DFT results

Compound; Space group; System; Functional; Result
Li2CaSnGeTe4; Cm; -; r2SCAN with spin-orbit coupling; "overall single-axis fraction of the CBM spin texture (r2SCAN) 82 %; valley splitting at the valence band maximum (r2SCAN) 0.000 meV"
Pd3S2; R32; -; r²SCAN; "shear modulus 34 GPa; Young's modulus E 93 GPa"
MgCo2O4; No. 62; -; r²SCAN; "largest principal value of the r2SCAN BTE lattice thermal conductivity tensor at room temperature 26.07 W/m-K; lattice heat conductivity over linear thermal expansivity (λ_lat/α) at room temperature with the r2SCAN functional 2.00 MW/m"
Na4Sr(CN2)3; Im-3m; temperature: 300; PET-OMAD, anharmonic (SCPH), on a structure that the potential relaxed and DFT didn't; "static frequency of the softest supercell mode at room temperature from SCPH with an MLIP 55 cm-1; static ω of the softest cell-doubling phonon (T = 300 K, SCPH, ML potential) 64 cm-1; degree of anharmonicity at room temperature with zero-point vibrations included (SCPH, ML potential) 0.27; MLIP-based SCPH lattice vibrational free energy at room temperature 43.7 meV/atom; lowest temperature of dynamical stability from SCPH with an MLIP 0.0 K; anharmonicity measure σ^A at room temperature without zero-point motion (SCPH, machine-learned potential) 0.34"
BSe; No. 166; -; HSE; theoretical E_gap 2.64 eV
TiRuSi; No. 62; -; r²SCAN; "shear modulus 83 GPa; Young's modulus E 220 GPa"
YZr3Pt4Sn3Sb; No. 215; -; an independent-particle absorption spectrum (r2SCAN, shifted to HSE06's gap); "theoretical optical absorption edge minus bandgap 0.45 eV; optical birefringence at 589 nm 0.000; RI at 589 nm 5.26"
Co2Pt; Immm; -; r²SCAN; formation energy -0.05 eV/atom